- Zr2Ca3O7 in I4/mmm: HSE06 calculated smallest valence-to-conduction band separation at the same k-point 5.09 eV, calculated band gap in the presence of spin-orbit coupling 4.63 eV
- AlTeI in P21/c: HSE06 calculated smallest valence-to-conduction band separation at the same k-point 3.28 eV, calculated band gap in the presence of spin-orbit coupling 2.87 eV
- rhombohedral Nb2PbO6 in R3m: HSE06 calculated smallest valence-to-conduction band separation at the same k-point 4.04 eV, calculated band gap in the presence of spin-orbit coupling 3.97 eV
- In3ScS6 in R3: r²SCAN+rVV10 calculated smallest valence-to-conduction band separation at the same k-point 2.02 eV
- Pb2Mn3O8 in C2/m: r²SCAN+U+rVV10 calculated smallest valence-to-conduction band separation at the same k-point 1.42 eV
- YTaP2O12Se in Cc: HSE06 calculated smallest valence-to-conduction band separation at the same k-point 4.55 eV, calculated band gap in the presence of spin-orbit coupling 4.53 eV
- Er3OS2F3 in Cc: r²SCAN (remark: 4f levels left out) calculated smallest valence-to-conduction band separation at the same k-point 2.19 eV
- K2Pb2Ge2O7 in P-3: HSE06 calculated smallest valence-to-conduction band separation at the same k-point 4.44 eV, calculated band gap in the presence of spin-orbit coupling 4.14 eV, ρ 5.31 g cm⁻³, energy relative to the most stable decomposition products -49 meV/atom
- AlInSe3 in P61: HSE06 calculated smallest valence-to-conduction band separation at the same k-point 2.70 eV, calculated band gap in the presence of spin-orbit coupling 2.54 eV
- YAsTe in Pnma: HSE06 calculated smallest valence-to-conduction band separation at the same k-point 0.59 eV
- Ta2Ba3O8 in R-3m: r²SCAN calculated smallest valence-to-conduction band separation at the same k-point 5.28 eV
- La2Sr2O5 in Cmce: HSE06 calculated smallest valence-to-conduction band separation at the same k-point 4.95 eV, calculated band gap in the presence of spin-orbit coupling 4.91 eV, ρ 6.20 g cm⁻³, energy relative to the most stable decomposition products 84 meV/atom
- Zr3Pb4TeO13 in R3m: HSE06 calculated smallest valence-to-conduction band separation at the same k-point 3.37 eV
- BaSi2O5 in Cmce: HSE06 calculated smallest valence-to-conduction band separation at the same k-point 5.96 eV, ρ 5.08 g cm⁻³, energy relative to the most stable decomposition products 186 meV/atom [measured: BaSi2O5 (sanbornite, Pnma): density = 3.77 g/cm³ (single crystal, calculated from X-ray cell)]
- CuZr3(P2O7)4 in P1: HSE06 calculated smallest valence-to-conduction band separation at the same k-point 0.77 eV
- Al3AgAs2Se2 in P-4m2: HSE06 calculated smallest valence-to-conduction band separation at the same k-point 2.12 eV